Calculated properties

InAlP2 (P-4m2) with C on 6.25% of the P sites (1.4×10²¹ cm⁻³), ordered alloy, periodic array of neutral dopants, at the undoped r2SCAN lattice, no spin-orbit coupling by HSE06 on r2SCAN geometries (remark: not checked against measurements) → energy of the conduction valley at 0.21 along Γ→Z above the CBM, undoped host 0.136 eV, doping-induced change in the energy of the electron valley at 0.21 along the Γ→Z line above the conduction band edge -0.074 eV, Ec(R) − E_CBM in the undoped host 0.327 eV, Δ(ER − E_CBM) of the conduction valley at R on doping -0.061 eV